The (110) surface of Ga2I3 in P21/c (against: Si) was studied in HSE06, with the vacuum from r²SCAN+rVV10, where its HSE06-calculated ionization energy (IE) equals 6.19 eV and its HSE06 electron affinity equals 3.18 eV. The (010) facet of AlCuS2 in #26 was studied in HSE06, with the vacuum from r²SCAN+rVV10, where its HSE06-calculated ionization energy (IE) equals 5.81 eV and its electron affinity χ of the lowest-energy surface calculated with HSE06 equals 2.84 eV. Within HSE06, with the vacuum from r²SCAN+rVV10, the (010) facet of VPbO3Cl in #29 is found to have a HSE06-calculated ionization energy (IE) of 8.00 eV and an electron affinity χ of the lowest-energy surface calculated with HSE06 of 5.27 eV. Within HSE06, with the vacuum from r²SCAN+rVV10, the (001) surface of NaBiO3 in C2/m is found to have a HSE06-calculated ionization energy (IE) of 6.88 eV and an electron affinity χ of the lowest-energy surface calculated with HSE06 of 4.36 eV. Within HSE06, with the vacuum from r²SCAN+rVV10, the (001) facet of KSO3Cl in #11 is found to have a HSE06-calculated ionization energy (IE) of 8.29 eV and a HSE06 electron affinity of 2.08 eV. Within HSE06, with the vacuum from r²SCAN+rVV10, the (100) surface of GaAlP2 in P-4m2 is found to have a HSE06-calculated ionization energy (IE) of 5.98 eV and a HSE06 electron affinity of 3.68 eV. The (001) facet of HgBrCl in #59 was studied in HSE06, with the vacuum from r²SCAN+rVV10, where its HSE06-calculated ionization energy (IE) equals 7.66 eV and its electron affinity χ of the lowest-energy surface calculated with HSE06 equals 5.12 eV. The (100) surface of Cu4TiS4 in P-43m was studied in HSE06, with the vacuum from r²SCAN+rVV10, where its HSE06-calculated ionization energy (IE) equals 5.72 eV and its electron affinity χ of the lowest-energy surface calculated with HSE06 equals 3.24 eV. Within HSE06, with the vacuum from r²SCAN+rVV10, the (102) facet of GaInBeTe4 in #82 is found to have a HSE06-calculated ionization energy (IE) of 5.54 eV and a HSE06 electron affinity of 3.91 eV. Within HSE06, with the vacuum from r²SCAN+rVV10, the (110) facet of In2Rb4O3 in #12 is found to have a HSE06-calculated ionization energy (IE) of 1.93 eV and a HSE06 electron affinity of 0.52 eV. The (010) surface of TlBiO2 in C2/c was studied in HSE06, with the vacuum from r²SCAN+rVV10, where its HSE06-calculated ionization energy (IE) equals 4.71 eV and its electron affinity χ of the lowest-energy surface calculated with HSE06 equals 2.95 eV. Within HSE06, with the vacuum from r²SCAN+rVV10, the (001) surface of TlI in I4/mmm is found to have a HSE06-calculated ionization energy (IE) of 5.79 eV and an electron affinity χ of the lowest-energy surface calculated with HSE06 of 3.07 eV. As measured, TlI (Cmcm) has an ionisation energy of 5.6 eV (p-type) and an electron affinity of 3 eV. Within HSE06, with the vacuum from r²SCAN+rVV10, the (001) facet of alpha-V2Pb3O8 is found to have a HSE06-calculated ionization energy (IE) of 6.19 eV and an electron affinity χ of the lowest-energy surface calculated with HSE06 of 2.14 eV. The (100) facet of GaInS3 in #36 was studied in HSE06, with the vacuum from r²SCAN+rVV10, where its HSE06-calculated ionization energy (IE) equals 7.01 eV and its HSE06 electron affinity equals 4.23 eV. Within HSE06, as a correction to r²SCAN+rVV10, the (001) facet of Nb6Mo3O38Se6 in #5 is found to have a HSE06-calculated ionization energy (IE) of 9.86 eV. Within HSE06, with the vacuum from r²SCAN+rVV10, the (10-11) facet of Zn2MgF6 in #162 is found to have a HSE06-calculated ionization energy (IE) of 10.42 eV and an electron affinity χ of the lowest-energy surface calculated with HSE06 of 3.31 eV. The (001) facet of TiLi4S4 in #23 was studied in HSE06, with the vacuum from r²SCAN+rVV10, where its HSE06-calculated ionization energy (IE) equals 5.89 eV and its electron affinity χ of the lowest-energy surface calculated with HSE06 equals 2.37 eV. Within HSE06, with the vacuum from r²SCAN+rVV10, the (100) facet of PdLi2Cl6 in #5 (atoms: as cut) is found to have a HSE06-calculated ionization energy (IE) of 8.61 eV and a HSE06 electron affinity of 6.15 eV. The (0001) facet of ZnThAsN in #166 was studied in HSE06, with the vacuum from r²SCAN+rVV10, where its HSE06-calculated ionization energy (IE) equals 4.56 eV and its electron affinity χ of the lowest-energy surface calculated with HSE06 equals 3.16 eV. The (0001) facet of YSbO3 in #148 was studied in HSE06, with the vacuum from r²SCAN+rVV10, where its HSE06-calculated ionization energy (IE) equals 6.07 eV and its electron affinity χ of the lowest-energy surface calculated with HSE06 equals 1.71 eV. Within HSE06, with the vacuum from r²SCAN+rVV10, the (010) facet of Ir2ZrThSb2 in #31 is found to have a HSE06-calculated ionization energy (IE) of 3.60 eV and a HSE06 electron affinity of 1.99 eV. Within HSE06, with the vacuum from r²SCAN+rVV10, the (1-10) surface of TlSbF8 in P-1 is found to have a HSE06-calculated ionization energy (IE) of 11.57 eV and a HSE06 electron affinity of 6.45 eV. The (015) facet of CdBiO2Br in #38 (against: water) was studied in HSE06, with the vacuum from r²SCAN+rVV10, where its HSE06-calculated ionization energy (IE) equals 6.46 eV and its HSE06 electron affinity equals 3.42 eV. Within HSE06, with the vacuum from r²SCAN+rVV10, the (001) surface of NbO2Br in P21/m is found to have a HSE06-calculated ionization energy (IE) of 7.89 eV and an electron affinity χ of the lowest-energy surface calculated with HSE06 of 5.18 eV. Within HSE06, with the vacuum from r²SCAN+rVV10, the (0001) facet of β-ZrNBr is found to have a HSE06-calculated ionization energy (IE) of 6.65 eV and an electron affinity χ of the lowest-energy surface calculated with HSE06 of 4.32 eV. Within HSE06, with the vacuum from r²SCAN+rVV10, the (001) facet of UO4 in #139 is found to have a HSE06-calculated ionization energy (IE) of 8.98 eV and a HSE06 electron affinity of 7.18 eV. The (001) facet of ThNCl in #129 was studied in HSE06, with the vacuum from r²SCAN+rVV10, where its HSE06-calculated ionization energy (IE) equals 6.43 eV and its electron affinity χ of the lowest-energy surface calculated with HSE06 equals 2.86 eV. Within HSE06, with the vacuum from r²SCAN+rVV10, the (201) surface of SrSn2Br6 in C2/m is found to have a HSE06-calculated ionization energy (IE) of 7.18 eV and a HSE06 electron affinity of 3.70 eV. Within HSE06, with the vacuum from r²SCAN+rVV10, the (110) facet of chalcopyrite AlCuSe2 in #122 (against: water) is found to have a HSE06-calculated ionization energy (IE) of 5.97 eV and a HSE06 electron affinity of 3.49 eV. Within HSE06, with the vacuum from r²SCAN+rVV10, the (0001) facet of AlAsO3 in #148 is found to have a HSE06-calculated ionization energy (IE) of 6.37 eV and an electron affinity χ of the lowest-energy surface calculated with HSE06 of 1.28 eV. Within HSE06, with the vacuum from r²SCAN+rVV10, the (0001) facet of ThNI in #166 is found to have a HSE06-calculated ionization energy (IE) of 6.53 eV and a HSE06 electron affinity of 3.76 eV. The (001) surface of SrCd2Br6 in C2/m was studied in HSE06, with the vacuum from r²SCAN+rVV10, where its HSE06-calculated ionization energy (IE) equals 8.00 eV and its HSE06 electron affinity equals 3.88 eV.